## amorphous InGaZnO4, O atom (bonded to 3 In and 1 Zn; 3.48 Å from the defect) at interstitial H (charge -1; as a hydroxyl; nearest metals Zn at 2.3 Å, Ga at 2.3 Å, In at 2.6 Å, Ga at 2.7 Å and Ga at 3.2 Å)
HSE06 on r²SCAN geometries results
remark: such values missed their lab check; a learned potential made the glass; it may ionize in a larger cell; metals trap two of the electrons, and in HSE06 such forms are almost never as stable as charge +1; includes a lasting rearrangement of the glass; the sign means little, as η is near 1
¹⁷O quadrupole coupling constant (C_Q): -2.81 MHz